First-principles data

Crystal & Symmetry & System & Theory & Result \\
\hline
ScZr2Nb5Cu4 & P4/mmm & spin-orbit: if heavy & r2SCAN & ω$_{log}$ (r2SCAN, with any SOC correction) 13.5 meV; defect-free London length λ$_{L}$ calculated with r2SCAN, including the spin-orbit correction if any 59 nm; ξ$_{0}$ (clean limit, r2SCAN + any SOC correction) 30 nm; r2SCAN pairing gap variation over the Fermi surface, with spin-orbit correction if any 76 %; λ⟨ω²⟩ (r2SCAN, with any SOC correction) 263 meV² \\
MgCoB4 & Cmmm & - & r2SCAN & modulus of rigidity 164 GPa; E 391 GPa \\
CaCr$_{2}$O$_{7}$ & No. 4 & - & DD-r²SCANH & energy by which the lowest direct gap exceeds the band gap with the DD-r2SCANH functional 0.01 eV \\
Cs$_{2}$Cu$_{5}$NiSe$_{6}$ & No. 115 & wavelength: 555, thickness: 200 & r2SCAN & absolute reflectance anisotropy between polarizations at 555 nm 0 points \\